Zr(NEtMe)4 adsorbed on bare C54-TiSi2(001), not dissociated, surface concentration 0.64E14 cm-2 | rev-vdW-DF2 (remark: not checked against measurements; the thin slab distorts; the surface is metastable, as it has a lower form; a bond of the surface opens) | E_ads (negative for stable adsorption): -3.08 eV